Task: estimate the RPBE result for In incorporated on the Sn sublattice (In_Sn) in SnMoSi (P3212) (1 in 9) (remark: doubtful: it includes the strain energy of another functional's geometry).
Answer: substitution energy 0.05 eV

Task: estimate the vdW-DF-C09 result for Se incorporated on the Br sublattice (Se_Br) in ordered AuBr0.5I0.5 (Amm2) (1 in 8) (remark: doubtful: it includes the strain energy of another functional's geometry).
Answer: substitution energy 1.23 eV

Q: What does PET-OMat-S+D3(BJ) (machine-learned potential) give for vanadium incorporated on the Mo sublattice in ordered W0.5Mo0.5S2 (P-6m2) (1 in 4)?
A: The substitution energy is -0.07 eV.

Task: estimate the r2SCAN meta-GGA result for Ge incorporated on the Al sublattice (Ge_Al) (next to 1 As and 3 P) in ordered AlP0.5As0.5 (R3m) (1 in 14).
Answer: substitution energy 2.32 eV